{"compound": "TiCrMo", "space_group": "Imma", "method": "MS-B86bl", "V/N [Å³ per atom]": 15.0}
{"compound": "Al2GaPSb2", "space_group": "P3m1", "system": "(0001)-plane biaxial strain: +3.6%", "method": "DFT (r2SCAN)", "lowest q = 0 optical phonon frequency ν_opt (minus sign if imaginary) [cm⁻¹]": 50.76}
{"compound": "InCuHfSe3", "space_group": "Cmcm", "method": "PET-OMat-S (machine-learned potential)", "lowest q = 0 optical phonon frequency ν_opt (minus sign if imaginary) [cm⁻¹]": 29.02}
{"compound": "LaNa3O3", "space_group": "Pm-3m", "method": "PET-OMAD-S (machine-learned potential)", "V/N [Å³ per atom]": 16.6}
{"compound": "ordered Si0.5Sn0.5", "space_group": "Pmm2", "method": "SOGGA", "V/N [Å³ per atom]": 26.5}
{"compound": "BiLuO2I2", "space_group": "P4mm", "method": "rVV10", "lowest q = 0 optical phonon frequency ν_opt (minus sign if imaginary) [cm⁻¹]": 42.70}
{"compound": "LuH2O2Cl", "space_group": "P21/m", "method": "DFT-PBEsol", "computed bandgap energy [eV]": 4.66}
{"compound": "TaSnSSe3", "space_group": "P3m1", "system": "+1.5% shear strain between [11-20] and [1-100]", "method": "rVV10", "lowest q = 0 optical phonon frequency ν_opt (minus sign if imaginary) [cm⁻¹]": 22.30}
{"compound": "Ga2In5As7", "space_group": "R3m", "method": "DFT-PBEsol", "C44 [GPa]": 25.58, "Poisson's ratio (Hill)": 0.288, "estimated Vickers hardness (empirical correlation) [GPa]": 4.335, "polycrystalline longitudinal elastic wave velocity v_l [km/s]": 4.180, "S-wave velocity of the polycrystalline material [km/s]": 2.282, "elastic Debye temperature θ_D [K]": 253.7}
{"compound": "Be2Li3NaTe3S", "space_group": "Cm", "method": "DFT-PBEsol", "remark": "doubtful", "hole eff. mass (directional harmonic avg.) [m_e]": 0.501}
{"compound": "CdBeGe2P4", "space_group": "I-4", "method": "DFT (r2SCAN)", "heat of formation [eV atom⁻¹]": -0.21}
{"compound": "K2Al2Se3Te", "space_group": "C2", "method": "DFT-PBEsol", "effective mass of electrons [m_e]": 0.25}
{"compound": "InY3N", "space_group": "Pm-3m", "system": "(001)-plane biaxial strain: +2.25%", "method": "BEEF-vdW", "lowest q = 0 optical phonon frequency ν_opt (minus sign if imaginary) [cm⁻¹]": 104.8}
{"compound": "ordered Mg0.6Hg0.4Se", "space_group": "I-4m2", "method": "DFT (r2SCAN)", "computed min. direct gap [eV]": 0.980}
{"compound": "ordered AlP0.8Sb0.2", "space_group": "I-4", "system": "(001)-plane biaxial strain: -4.5%", "method": "TPSS", "computed bandgap energy [eV]": 1.04}
{"compound": "AgLi2PS4", "space_group": "I-42m", "method": "DFT-PBEsol", "static relative permittivity": 7.9}
{"compound": "ScCN2F", "space_group": "Cmcm", "method": "DFT (LDA)", "V/N [Å³ per atom]": 9.7}
{"compound": "CrB-type calcium monosilicide", "space_group": "Cmcm", "system": "under uniaxial strain of -3% in the [100] direction, other dimensions fixed", "method": "hybrid DFT (HSE06)", "computed bandgap energy [eV]": 0.00}
{"compound": "Zr6RhNi", "space_group": "Pm-3", "method": "r2SCAN+rVV10", "density of states within about 0.2 eV of the Fermi energy [states/eV per atom]": 1.125}
{"compound": "PdAuCuSn", "space_group": "P-1", "method": "DFT (LDA)", "density of states within about 0.4 eV of the Fermi energy [states/eV per atom]": 0.423}
{"compound": "Se2Br", "space_group": "C2/m", "system": "lattice parameters set to Se2Cl values", "method": "DFT (LDA)", "lowest q = 0 optical phonon frequency ν_opt (minus sign if imaginary) [cm⁻¹]": 52.67}
{"compound": "HgSe (mercury selenide)", "space_group": "Pnma", "system": "(100)-plane biaxial strain: -2.25%", "method": "r2SCAN+D3(BJ)", "E(ε) − E(0) [meV per atom]": 5.482, "mean in-plane stress σ_∥ (positive = tensile) [GPa]": -1.397}
{"compound": "TlRbCs2F4", "space_group": "P2/m", "method": "DFT (r2SCAN)", "effective mass of electrons [m_e]": 0.62}
{"compound": "Ga3Ag2", "space_group": "P-3m1", "method": "hybrid DFT (HSE06)", "V/N [Å³ per atom]": 19.1}
{"compound": "ZnHg2CdS4", "space_group": "Cm", "system": "[100] axis strained uniaxially by -1.5%", "method": "TASK", "computed min. direct gap [eV]": 1.469}
{"compound": "Zr2Si", "space_group": "P63/mmc", "method": "DFT (LDA)", "density of states within about 0.2 eV of the Fermi energy [states/eV per atom]": 0.391}
{"compound": "Fe3Se", "space_group": "Cmcm", "method": "DFT (r2SCAN)", "crystal density [g/cc]": 7.258, "mean nearest-neighbor separation [Å]": 2.436, "lattice constant a [Å]": 3.172, "unit-cell parameter b [Å]": 10.26, "lattice parameter c [Å]": 6.934, "average distance from the Fe site to its first coordination shell [Å]": 2.663}
{"compound": "Hg4Be2Se5Te", "space_group": "P3m1", "method": "DFT-PBEsol", "C44 [GPa]": 16.48, "Poisson's ratio (Hill)": 0.363, "polycrystalline longitudinal elastic wave velocity v_l [km/s]": 3.154, "S-wave velocity of the polycrystalline material [km/s]": 1.463, "elastic Debye temperature θ_D [K]": 166.7}
{"compound": "Ca2RhPt3", "space_group": "R-3m", "method": "hybrid DFT (HSE06)", "lowest q = 0 optical phonon frequency ν_opt (minus sign if imaginary) [cm⁻¹]": 76.53}
{"compound": "tetragonal zircon bismuth vanadate", "system": "(001)-plane biaxial strain: +0.8%", "measured": "unstrained BiVO4 (C2/c): static permittivity 68 (ceramic, microwave frequency)", "method": "DFT-PBEsol", "static relative permittivity": 44.2}
{"compound": "HfTi2O6", "space_group": "Cm", "method": "DFT (r2SCAN)", "lattice constant a [Å]": 14.48, "unit-cell parameter b [Å]": 3.065, "lattice parameter c [Å]": 4.756, "crystal density [g/cc]": 5.827, "mean nearest-neighbor separation [Å]": 1.962, "lattice parameter β (conventional cell) [°]": 91.89}
{"compound": "Ba2MgV2O8", "space_group": "R-3m", "method": "DFT-PBEsol", "lowest q = 0 optical phonon frequency ν_opt (minus sign if imaginary) [cm⁻¹]": -113.0, "one-third of the trace of the high-frequency dielectric tensor": 4.147, "static refractive index n(0) averaged over directions": 2.037, "optical anisotropy Δn (n_e − n_o)": 0.048}